Computed values

a learned potential, harmonic, on a structure that the potential relaxed and DFT didn't predicts that the Na-Pd-Hg-Tl compound NaPd3Hg4Tl [P6/mmm] (element: Na) has a lowest optical phonon at Γ (negative if imaginary) by a learned potential of 33 cm⁻¹, a highest phonon at Γ without the LO shift by a learned potential of 231 cm⁻¹, a lowest phonon among the waves that double the cell (negative if imaginary) by a learned potential of 10 cm⁻¹, a most imaginary phonon (negative, or 0 if there is none) by a learned potential of 0 cm⁻¹, a top of the phonon spectrum by a learned potential of 231 cm⁻¹ and a mean phonon frequency by a learned potential of 96 cm⁻¹.